## monoclinic InGeGaTe3 (#5)
r2SCAN+rVV10 results
density of states within about 0.4 eV of the Fermi level: 0.367 states/eV per atom

## monoclinic AsSAt (#11)
HSE06 results
formation energy: -0.27 eV per atom

## trigonal Pb3Sn3S4Se2 (#156), -1% axial strain in the [0001] direction
N12 results
volume: 26.0 Å³ per atom

## rhombohedral Ga2AlBP4 (#160), (11-20) biaxial strain, ε = -0.75%
PBEsol results
remark: doubtful
mean electronic relative permittivity: 10.15
long-wavelength refractive index (mean over directions): 3.186

## trigonal CaZn7O8 (#156), (10-10) biaxial strain, ε = +1.5%
r2SCAN results
remark: without LO-TO splitting
highest zone-center phonon: 553 cm⁻¹

## orthorhombic LiAgCu (#44)
LDA results
remark: doubtful
mean Fermi velocity: 9.285 10⁵ m/s

## TiMoCAs (P63mc)
r2SCAN-L results
calculated band gap: 0.00 eV

## ScIn2N3 (P-3m1), -1.5% biaxial strain in the (0001) plane
PBEsol results
energy relative to the unstrained cell: 7.759 meV/atom
mean in-plane stress, positive in tension: -6.753 GPa